{"formula": "gas-phase reaction Hf(OMe)4(NMe3) → Hf(OMe)4 + NMe3", "xc": "PBE0-D3(BJ)", "interatomic distance from hafnium to the nitrogen atom of the leaving ligand in the reactant [angstrom]": 2.464, "total Wiberg-Mayer bond order to the leaving ligand": 0.26, "relaxed force constant of the cleaved bond, before cleavage [N/m]": 73, "total Bader charge of the departing ligand in the reactant complex [e]": 0.06, "unrelaxed electronic dissociation energy [kJ/mol]": 123}
{"formula": "N2O adsorbed on Ru(0001)", "xc": "rev-vdW-DF2", "remark": "some starts fell apart, so it may be short-lived", "smallest bond length between N of the adsorbate and Ru of the surface [angstrom]": 1.99, "smallest bond length between O of the adsorbate and Ru of the surface [angstrom]": 2.07, "intra-adsorbate N–N bond length [angstrom]": 1.37, "intramolecular N–O bond length of the adsorbed species [angstrom]": 1.37}